Computed values

MEAM (force field) run on Si13C (Imm2), at 20 GPa finished: V/N = 16.1 Å³/atom
PBEsol+DMFT run on CoPt2W (Cmcm), at 6 GPa finished: maximum dynamically screened moment of a d shell in the paramagnetic state = 0.374 μB, maximum instantaneous local moment of a d shell = 1.490 μB, quasiparticle mass enhancement factor m*/mb = 1.339
LDA run on Nb5WCo4 (P4/mmm) finished: density of electronic states g(E) within roughly 0.2 eV on either side of the Fermi level = 1.071 states/eV per atom
WC run on Na2Se4SiZn (I-42m) finished: hole effective mass (harmonic mean over directions) = 0.953 m₀